Computed values

amorphous In-Ga oxide (In:Ga = 1:5), Ga atom (bonded to 5 O; 3.48 Å from the defect) at interstitial H (charge -1; as H on metal; nearest metals Ga at 1.6 Å, In at 2.1 Å, Ga at 3.0 Å, Ga at 3.0 Å and Ga at 3.3 Å) by LAK on r2SCAN geometries (remark: such values missed their lab check; a learned potential made the glass; usually not the lowest form at this charge) => C_Q (e²qQ/h) of ⁷¹Ga -15.5 MHz
amorphous-phase Ga2O3, Ga atom (bonded to 5 O; 3.53 Å from the defect) at interstitial H (charge -1; as H on metal; nearest metals Ga at 1.7 Å, Ga at 1.9 Å, Ga at 2.8 Å, Ga at 3.2 Å and Ga at 3.3 Å) by r²SCAN (remark: such values missed their lab check; a learned potential made the glass; usually not the lowest form at this charge) => C_Q (e²qQ/h) of ⁷¹Ga -25.7 MHz, η (EFG) 0.64
amorphous multicomponent oxide with In, Ga and Zn cations in a mole ratio of 1:3:6, Ga atom (bonded to 4 O at 1.85 to 1.90 Å), quenched, defect-free, sample ID 8 by LAK on r2SCAN geometries (remark: such values missed their lab check; a learned potential made the glass) => C_Q (e²qQ/h) of ⁷¹Ga -17.1 MHz
amorphous Ga-Zn-O with Ga:Zn = 5:1, Ga atom (bonded to 5 O; 3.34 Å from the defect) at interstitial H (charge +1; as a hydroxyl; nearest metals Ga at 2.4 Å, Ga at 2.5 Å, Ga at 2.9 Å, Ga at 3.0 Å and Ga at 3.0 Å) by HSE06 on r2SCAN geometries (remark: such values missed their lab check; a learned potential made the glass) => C_Q (e²qQ/h) of ⁷¹Ga 5.2 MHz
amorphous multicomponent oxide with In, Ga and Zn cations in a mole ratio of 2:3:1, Ga atom (bonded to 5 O; 2.64 Å from the defect) at interstitial H (charge -1; as a hydroxyl; nearest metals In at 2.3 Å, Ga at 2.5 Å, Ga at 2.6 Å, Ga at 2.7 Å and Zn at 3.0 Å) by LAK on r2SCAN geometries (remark: such values missed their lab check; a learned potential made the glass; metals trap two of the electrons, and in HSE06 such forms are almost never as stable as charge +1; includes a lasting rearrangement of the glass) => C_Q (e²qQ/h) of ⁷¹Ga -16.2 MHz
amorphous In-Ga-O with In:Ga = 1:2, Ga atom (bonded to 4 O; to 5 O without the defect; 2.92 Å from the defect) at an O vacancy (charge 0; the missing O was bonded to 3 Ga; nearest metals Ga at 1.5 Å, In at 2.2 Å, Ga at 2.8 Å, Ga at 2.9 Å and Ga at 3.4 Å) by HSE06 on r2SCAN geometries (remark: such values missed their lab check; a learned potential made the glass) => C_Q (e²qQ/h) of ⁷¹Ga -27.2 MHz
amorphous multicomponent oxide with In, Ga and Zn cations in a mole ratio of 3:2:1, Ga atom (bonded to 4 O; 3.41 Å from the defect) at an O vacancy (charge 0; the missing O was bonded to 1 In, 1 Ga and 1 Zn; nearest metals Zn at 1.5 Å, Ga at 1.7 Å, In at 2.5 Å, In at 3.1 Å and Ga at 3.4 Å) by LAK on r2SCAN geometries (remark: such values missed their lab check; a learned potential made the glass) => C_Q (e²qQ/h) of ⁷¹Ga -20.6 MHz
amorphous multicomponent oxide with In, Ga and Zn cations in a mole ratio of 1:2:1, Ga atom (bonded to 4 O; 3.97 Å from the defect) at an O vacancy holding one H (charge -1; as H on metal; the missing O was bonded to 1 In and 2 Ga; nearest metals Ga at 1.9 Å, In at 2.0 Å, Ga at 2.5 Å, Zn at 2.7 Å and In at 3.1 Å) by r²SCAN (remark: such values missed their lab check; a learned potential made the glass; metals trap two of the electrons, and in HSE06 such forms are almost never as stable as charge +1; includes a lasting rearrangement of the glass; the sign means little, as η is near 1) => C_Q (e²qQ/h) of ⁷¹Ga -17.8 MHz, η (EFG) 0.94
amorphous Ga-Zn-O with Ga:Zn = 1:2, Ga atom (bonded to 4 O at 1.81 to 1.90 Å), quenched, defect-free, sample ID 4 by LAK on r2SCAN geometries (remark: such values missed their lab check; a learned potential made the glass) => C_Q (e²qQ/h) of ⁷¹Ga 19.2 MHz
amorphous Ga-Zn-O with Ga:Zn = 2:1, Ga atom (bonded to 4 O; 3.98 Å from the defect) at interstitial H (charge -1; as a hydroxyl; nearest metals Ga at 2.4 Å, Zn at 2.5 Å, Zn at 2.7 Å, Ga at 3.2 Å and Ga at 3.2 Å) by LAK on r2SCAN geometries (remark: such values missed their lab check; a learned potential made the glass; metals trap two of the electrons) => C_Q (e²qQ/h) of ⁷¹Ga -8.0 MHz
amorphous multicomponent oxide with In, Ga and Zn cations in a mole ratio of 10:1:1, Ga atom (bonded to 4 O at 1.82 to 1.91 Å), quenched, defect-free, sample ID 7 by LAK on r2SCAN geometries (remark: such values missed their lab check; a learned potential made the glass) => C_Q (e²qQ/h) of ⁷¹Ga 17.9 MHz
amorphous Ga-Zn oxide (Ga:Zn = 1:1), Ga atom (bonded to 4 O; 3.18 Å from the defect) at an O vacancy holding one H (charge +1; as H on metal; the missing O was bonded to 1 Ga and 2 Zn; nearest metals Zn at 1.6 Å, Zn at 1.9 Å, Ga at 2.8 Å, Ga at 3.2 Å and Ga at 3.4 Å) by r²SCAN (remark: such values missed their lab check; a learned potential made the glass; includes a lasting rearrangement of the glass) => C_Q (e²qQ/h) of ⁷¹Ga 21.3 MHz, η (EFG) 0.45
amorphous In-Ga oxide (In:Ga = 1:1), Ga atom (bonded to 4 O; 3.91 Å from the defect) at an O vacancy holding one H (charge -1; as H on metal; the missing O was bonded to 4 In; nearest metals In at 2.0 Å, In at 2.1 Å, In at 2.3 Å, In at 2.4 Å and In at 3.8 Å) by HSE06 on r2SCAN geometries (remark: such values missed their lab check; a learned potential made the glass; it may ionize in a larger cell; metals trap two of the electrons, and in HSE06 such forms are almost never as stable as charge +1) => C_Q (e²qQ/h) of ⁷¹Ga -9.7 MHz
amorphous multicomponent oxide with In, Ga and Zn cations in a mole ratio of 1:4:1, Ga atom (bonded to 4 O; 2.78 Å from the defect) at an O vacancy holding one H (charge -1; as H on metal; the missing O was bonded to 1 In, 2 Ga and 1 Zn; nearest metals Zn at 2.1 Å, In at 2.2 Å, Ga at 2.2 Å, Ga at 2.8 Å and Zn at 3.1 Å) by LAK on r2SCAN geometries (remark: such values missed their lab check; a learned potential made the glass; it may ionize in a larger cell; metals trap two of the electrons, and in HSE06 such forms are almost never as stable as charge +1) => C_Q (e²qQ/h) of ⁷¹Ga 17.6 MHz
amorphous multicomponent oxide with In, Ga and Zn cations in a mole ratio of 2:1:3, Ga atom (with a share of the trapped electrons; neighbours O at 1.87, 1.90 and 1.93 Å; nearest metal Zn at 2.69 Å; 1.65 Å from the defect) at an O vacancy (charge 0; the missing O was bonded to 1 In, 1 Ga and 1 Zn; nearest metals Ga at 1.7 Å, Zn at 1.7 Å, In at 2.2 Å, In at 3.0 Å and Zn at 3.3 Å) by HSE06 on r2SCAN geometries (remark: such values missed their lab check; a learned potential made the glass) => C_Q (e²qQ/h) of ⁷¹Ga -16.8 MHz, η (EFG) 0.86
amorphous In-Ga-Zn oxide (In:Ga:Zn = 1:1:2), Ga atom (bonded to 4 O; 3.04 Å from the defect) at interstitial H (charge -1; as a hydroxyl; nearest metals Zn at 2.4 Å, Zn at 2.5 Å, Zn at 2.5 Å, Ga at 2.5 Å and Zn at 2.9 Å) by LAK on r2SCAN geometries (remark: such values missed their lab check; a learned potential made the glass; it may ionize in a larger cell; metals trap two of the electrons, and in HSE06 such forms are almost never as stable as charge +1) => C_Q (e²qQ/h) of ⁷¹Ga 9.9 MHz